Task: estimate the hybrid DFT (HSE06) result for O on a lattice site in Si (charge-state-specific ground-state geometry).
Answer: min eig(P$_{ij}$), elastic dipole tensor, q = +1, E$_{F}$ − E$_{VBM}$ = 0 (positive for expansion) -11.5 eV, second-largest principal value of the elastic dipole tensor P$_{ij}$ at q = +1 with the Fermi level at the valence band edge (positive sign for expansion) -0.3 eV and maximum principal elastic dipole, charge +1, E$_{F}$ − E$_{VBM}$ = 0 (positive for expansion) 3.5 eV